Calculated properties

Mn3Cr2Si3O12 garnet; r2SCAN+U; density-of-states mass of conduction electrons: 14 m_e; effective density of states at the conduction band edge at 300 K: 1.4e+21 cm⁻³; energy of the next same-spin conduction band above the lowest conduction band: 0.00 eV; opposite-spin CB edge relative to the overall CB minimum: 0.19 eV; mh*: 2.3 m_e; DOS effective mass m*_DOS (holes): 2.8 m_e